DFT results

Within r²SCAN+rVV10, monoclinic Cu2NOF5 [Cc, no. 9] is found to have a density of 3.76 g/cm³, an energy above competing phases of 32 meV/atom and a cohesive energy of 3.63 eV/atom.

orthorhombic FeCuO2 [Pca21, no. 29] was studied in r²SCAN+U, where its density equals 4.41 g/cm³ and its energy above competing phases equals 133 meV/atom. In experiments on FeCuO2 (delafossite, R-3m), the density is 5.41 g/cm³ (natural mineral).

Within DFT-r2SCAN, hexagonal HfZn3O5 [P63/mmc, no. 194] is found to have a density of 7.06 g/cm³, an energy above competing phases of 210 meV/atom and a cohesive energy of 4.92 eV/atom.

Within r²SCAN+rVV10, monoclinic Cu2Ge2Te3 [Cm, no. 8] is found to have a density of 6.01 g/cm³, an energy above competing phases of 27 meV/atom, a cohesive energy of 3.48 eV/atom and a states at Fermi level of 0.13 per eV per atom.